DFT results

Compound  Symmetry  Method  Result
CrSnO<sub>2</sub>  #166  r2SCAN+U  nearest-neighbour Cr–O distance 2.02 Å; nearest-neighbour Sn–O distance 2.29 Å
C<sub>12</sub>H<sub>20</sub>N<sub>2</sub>OSi  #4  r2SCAN+rVV10  nearest-neighbour H–C distance 1.09 Å; smallest nitrogen–nitrogen separation d<sub>min</sub> 1.24 Å; nearest-neighbour C–O distance 1.40 Å; nearest-neighbour Si–O distance 1.66 Å
SrScZrPt<sub>2</sub>  #119  r2SCAN  smallest platinum–platinum separation d<sub>min</sub> 2.68 Å; nearest-neighbour Sc–Pt distance 2.71 Å; nearest-neighbour Zr–Pt distance 2.71 Å; nearest-neighbour Sr–Pt distance 3.52 Å
RhPt<sub>2</sub>Zn<sub>3</sub>  #123  r2SCAN  nearest-neighbour Rh–Zn distance 2.57 Å; nearest-neighbour Pt–Zn distance 2.63 Å
In<sub>3</sub>Sn<sub>2</sub>  #71  r2SCAN  smallest indium–indium separation d<sub>min</sub> 3.13 Å; nearest-neighbour In–Sn distance 3.20 Å
AgTcCl<sub>6</sub>  #12  r2SCAN+rVV10  nearest-neighbour Tc–Cl distance 2.32 Å; nearest-neighbour Ag–Cl distance 2.49 Å
La<sub>3</sub>Ni<sub>4</sub>As<sub>4</sub>  #71  r2SCAN  nearest-neighbour Ni–As distance 2.30 Å; nearest-neighbour La–Ni distance 3.10 Å
Li<sub>2</sub>VF<sub>5</sub>·H<sub>2</sub>O  #2  r2SCAN+U  nearest-neighbour O–H distance 0.98 Å; nearest-neighbour H–F distance 1.72 Å; nearest-neighbour Li–F distance 1.83 Å; nearest-neighbour V–F distance 1.90 Å
CrPt<sub>3</sub>Cu<sub>2</sub>  #65  r2SCAN  nearest-neighbour Pt–Cu distance 2.64 Å; nearest-neighbour Cr–Pt distance 2.65 Å
CaMnHf2N4  Cmcm  r2SCAN  nearest-neighbour Mn–N distance 1.96 Å; nearest-neighbour Hf–N distance 2.10 Å; nearest-neighbour Ca–N distance 2.42 Å
Ca3Al2Sn4  C2/m  r2SCAN  nearest-neighbour Al–Sn distance 2.73 Å; nearest-neighbour Ca–Sn distance 3.19 Å
C<sub>5</sub>H<sub>11</sub>Cl<sub>2</sub>NO<sub>2</sub>PtS  #1  r2SCAN+rVV10  nearest-neighbour Pt–Cl distance 2.33 Å
Cs<sub>6</sub>VF<sub>12</sub>  #148  r2SCAN  nearest-neighbour V–F distance 1.78 Å; nearest-neighbour Cs–F distance 2.77 Å
Sc<sub>5</sub>In<sub>4</sub>  #193  r2SCAN  nearest-neighbour Sc–In distance 2.94 Å; smallest scandium–scandium separation d<sub>min</sub> 3.13 Å
ScHfRh2  Fm-3m  r2SCAN  nearest-neighbour Hf–Rh distance 2.80 Å; nearest-neighbour Sc–Rh distance 2.80 Å
CsRb3Np2Te6  C2/m  r2SCAN+rVV10  nearest-neighbour Np–Te distance 2.94 Å; nearest-neighbour Rb–Te distance 3.45 Å; nearest-neighbour Cs–Te distance 3.63 Å